{"compound": "Sc16ZrGe15O56", "space_group": "R-3m", "method": "HSE", "calculated band-gap energy (incl. SOC) [eV]": 5.48}
{"compound": "InVCl3", "space_group": "#185", "method": "r2SCAN+rVV10", "ρ [g/cm³]": 3.75, "decomposition energy ΔEd (compound minus competing phases) [meV per atom]": 6, "E_coh [eV per atom]": 3.76}